{"compound": "SiO2 on Si(001)", "system": "Si atom (bonded to 1 O at 1.69 Å and 3 Si at 2.35 to 2.36 Å; 1.8 Å from the defect's centre; 0.7 Å into the Si from the interface) at a regular Si-Si bond with added H (charge -1; 0.3 Å into the amorphous SiO2 from the interface) in a stack", "method": "PBEsol ΔSCF on HSE06 geometries", "remark": "atoms' shifts narrowly missed their lab check; one small model of the interface; the passivant doesn't stay bonded at the defect; the frozen core made Si's shifts 12% too large in test molecules", "Si 2p core-level shift relative to the same atom in the defect-free structure [eV]": -0.36, "Si 2p core-level shift in the initial-state approximation, with respect to the same atom in the absence of the defect [eV]": -0.36, "final-state contribution to the Si 2p core-level shift relative to the same atom without the defect [eV]": 0.00}
{"compound": "4H-SiC(1-100) with an overlayer of SiO₂", "system": "Si atom (bonded to 3 O at 1.66 to 1.71 Å and 1 Si at 2.48 Å; 1.3 Å from the defect's centre; 5.4 Å into the amorphous SiO2 from the interface) at an O vacancy (charge 0; 5.4 Å into the amorphous SiO2 from the interface) in a stack", "method": "r2SCAN ΔSCF on HSE06 geometries", "remark": "atoms' shifts narrowly missed their lab check; one small model of the interface; the frozen core made Si's shifts 12% too large in test molecules; includes this model's interface dipole", "Si 2p core-level shift (CLS) referenced to the average binding energy inside the 4H-SiC with the defect absent [eV]": 2.48}